[PET-OMAD-S (machine-learned potential)] Hf2ScN (R3m): formation enthalpy = -0.98 eV per atom
[MS1] NaBaAgHfS4 (P-42c): formation enthalpy = -1.43 eV per atom
[MACE-MPA-0 (machine-learned potential)] Zr6GeBi2 (P-62m, hexagonal), P-62m order with 42% unlike pairs: formation enthalpy = -0.39 eV per atom
[LAK] Zr2HgAl (Amm2, orthorhombic) (remark: doubtful: it includes the strain energy of another functional's geometry): formation enthalpy = -0.15 eV per atom
[rVV10] Ti8Cr (I4/mmm, tetragonal) (remark: doubtful: it includes the strain energy of another functional's geometry): formation enthalpy = 0.09 eV per atom
[HSE06] CoNiAg2 (P-6m2, hexagonal) (remark: doubtful: the cell isn't fully relaxed): formation enthalpy = 0.20 eV per atom
[WC] SrCuSBr (P4/nmm, tetragonal) (remark: doubtful: it includes the strain energy of another functional's geometry): formation enthalpy = -1.22 eV per atom
[r2SCAN] Zn2CdO3 (Cmc21): formation enthalpy = -1.48 eV per atom
[AM05] CaO2 (I41/amd, tetragonal) (remark: doubtful: it includes the strain energy of another functional's geometry): formation enthalpy = -1.20 eV per atom; vs expt.: CaO2 (C11, I4/mmm): formation enthalpy = -652.7 kJ/mol (298.15 K)
[HSE06] Li2CaPH (Cmcm, orthorhombic) (remark: doubtful: it includes the strain energy of another functional's geometry): formation enthalpy = -0.80 eV per atom
[r2SCAN] C27H20OS2 (P-1, triclinic) (remark: doubtful: it includes the strain energy of another functional's geometry): formation enthalpy = -0.06 eV per atom
[r2SCAN] Ti3Pt2NiSi3 (Cm, monoclinic): formation enthalpy = -0.96 eV per atom